Simulation summary

## CoNb4RuTa4 in Cmmm, orthorhombic
DFT (LDA) results
density of states within about 0.4 eV of the Fermi energy: 0.795 states/eV per atom
highest spin magnetic moment among all atomic sites: 0.000 μB

## AgCu3K4 in Pmm2, orthorhombic
DFT-PBEsol results
density of states within about 0.4 eV of the Fermi energy: 0.373 states/eV per atom
frequency of the highest optical mode at Γ in the computed cell: 247.7 cm^-1

## Ge11Pb3 in R3m, rhombohedral
DFT-r2SCAN results
density of states within about 0.4 eV of the Fermi energy: 0.113 states/eV per atom

## NbPd2 in C2/m, monoclinic
DFT (LDA) results
density of states within about 0.4 eV of the Fermi energy: 0.627 states/eV per atom

## NZn in F-43m, cubic
DFT-HSE06 results
density of states within about 0.4 eV of the Fermi energy: 0.620 states/eV per atom

## NbSTe in P2/m, monoclinic
rev-vdW-DF2 results
density of states within about 0.4 eV of the Fermi energy: 0.566 states/eV per atom
ΔE_mix vs. P-3m1 NbTe2 and P-3m1 NbS2: -8.745 meV/atom

## NiPdV8 in Cmmm, orthorhombic
SCAN+rVV10 results
density of states within about 0.4 eV of the Fermi energy: 1.233 states/eV per atom

## Mo4Nb5Rh2Ta in I4/mmm, tetragonal
DFT-PBEsol results
density of states within about 0.4 eV of the Fermi energy: 0.719 states/eV per atom
G_Hill: 74.39 GPa
E_Hill: 201.9 GPa
frequency of the highest optical mode at Γ in the computed cell: 259.9 cm^-1
ΔE_mix vs. P4/mmm Ta3Mo2Rh and P4/mmm Nb3Mo2Rh: 1.771 meV/atom
Hill-averaged Poisson ratio: 0.357

## AlC2Ta3 in P6_3/mmc, hexagonal, uniaxially strained by +1.5% along [0001]
DFT-PBEsol results
density of states within about 0.4 eV of the Fermi energy: 0.184 states/eV per atom
strain energy per atom: 2.959 meV/atom
applied uniaxial stress (σ > 0 for tension): 4.893 GPa

## Ca2YSe3 in C2/m
HSEsol results
density of states within about 0.4 eV of the Fermi energy: 0.259 states/eV per atom

## CaLaGa2Si2 in P-3m1
r2SCAN+SOC results
density of states within about 0.4 eV of the Fermi energy: 0.348 states/eV per atom

## La3NZn in P4/mmm, tetragonal
DFT-PBEsol results
density of states within about 0.4 eV of the Fermi energy: 0.821 states/eV per atom

## Nb4Au in Fmmm
DFT-HSE06 results
density of states within about 0.4 eV of the Fermi energy: 0.745 states/eV per atom

## LiNi2 in P-3m1, trigonal
DFT-HSE06 results
density of states within about 0.4 eV of the Fermi energy: 0.439 states/eV per atom
electron spin polarization in an energy window around EF: -53.67 %
highest spin magnetic moment among all atomic sites: 0.847 μB

## HfS3Se5V3 in Pm, monoclinic
rVV10 results
density of states within about 0.4 eV of the Fermi energy: 0.594 states/eV per atom
electron spin polarization in an energy window around EF: 62.45 %
G_Hill: 22.28 GPa
E_Hill: 56.26 GPa
highest spin magnetic moment among all atomic sites: 1.162 μB
Hill-averaged Poisson ratio: 0.262

## AgAl2Au2Sr in C2/m, monoclinic
DFT-HSE06 results
density of states within about 0.4 eV of the Fermi energy: 0.297 states/eV per atom

## BiInTi6 in P-6m2, hexagonal
HSE03 results
density of states within about 0.4 eV of the Fermi energy: 0.936 states/eV per atom
frequency of the highest optical mode at Γ in the computed cell: 270.9 cm^-1

## AgCu4 in C2/m, monoclinic
DFT-PBEsol results
density of states within about 0.4 eV of the Fermi energy: 0.297 states/eV per atom
frequency of the highest optical mode at Γ in the computed cell: 256.6 cm^-1

## Mn2FeCo3Si6 in C2/m
DFT (LDA) results
density of states within about 0.4 eV of the Fermi energy: 0.515 states/eV per atom

## Al2CaPt3 in P6/mmm, hexagonal
DFT-HSE06 results
density of states within about 0.4 eV of the Fermi energy: 0.209 states/eV per atom
frequency of the highest optical mode at Γ in the computed cell: 393.3 cm^-1

## In2TeN in P4/mmm
MS-B86bl results
density of states within about 0.4 eV of the Fermi energy: 0.287 states/eV per atom

## La4O8Pd3 in I4/mmm, tetragonal, biaxially strained by +1.6% in the (001) plane, cell otherwise fixed
DFT-HSE06 results
density of states within about 0.4 eV of the Fermi energy: 0.134 states/eV per atom
strain energy per atom: 10.07 meV/atom
mean in-plane normal stress in the tension-positive convention: 6.642 GPa

## Ag4EuMg2Sr5 in I4/mmm, tetragonal
DFT-PBEsol results
density of states within about 0.4 eV of the Fermi energy: 1.194 states/eV per atom
electron spin polarization in an energy window around EF: 35.91 %
G_Hill: 14.10 GPa
E_Hill: 36.34 GPa
single-crystal elastic constant C11: 51.02 GPa
single-crystal elastic constant C12: 14.95 GPa

## Ba2CaMgN8 in C2
DFT-HSE06 results
density of states within about 0.4 eV of the Fermi energy: 0.355 states/eV per atom
G_Hill: 10.07 GPa
E_Hill: 27.69 GPa
frequency of the highest optical mode at Γ in the computed cell: 1684 cm^-1
Hill-averaged Poisson ratio: 0.375
longitudinal wave velocity of the polycrystalline aggregate: 3.645 km/s

## ordered HfSi0.75Ge0.25 in Pm, monoclinic
DFT-PBEsol results
density of states within about 0.4 eV of the Fermi energy: 0.270 states/eV per atom
G_Hill: 95.85 GPa
E_Hill: 238.4 GPa
frequency of the highest optical mode at Γ in the computed cell: 411.0 cm^-1
ΔE_mix vs. Pnma HfSi and Pnma HfGe: 4.394 meV/atom
Hill-averaged Poisson ratio: 0.244

## Ti5SnIn2O2 in I4/mmm
DFT-HSE06 results
density of states within about 0.4 eV of the Fermi energy: 0.563 states/eV per atom
frequency of the highest optical mode at Γ in the computed cell: 548.5 cm^-1

## Pd3Pt5 in Amm2, orthorhombic
DFT-r2SCAN results
density of states within about 0.4 eV of the Fermi energy: 1.600 states/eV per atom
G_Hill: 43.63 GPa
E_Hill: 123.2 GPa
frequency of the highest optical mode at Γ in the computed cell: 216.3 cm^-1
Hill-averaged Poisson ratio: 0.412
longitudinal wave velocity of the polycrystalline aggregate: 4.068 km/s

## β-NNb2
r2SCAN+rVV10 results
density of states within about 0.4 eV of the Fermi energy: 0.406 states/eV per atom

## Al2HfN2 in C2/m
HSE06+D3(BJ) results
density of states within about 0.4 eV of the Fermi energy: 0.248 states/eV per atom

## SeTe5Ti3 in P31m, trigonal
DFT (LDA) results
density of states within about 0.4 eV of the Fermi energy: 0.538 states/eV per atom

## GeIrLa in P4/nmm, tetragonal
BEEF-vdW results
density of states within about 0.4 eV of the Fermi energy: 0.719 states/eV per atom

## HfRh2Ga in I4/mmm
HSE12 results
density of states within about 0.4 eV of the Fermi energy: 0.414 states/eV per atom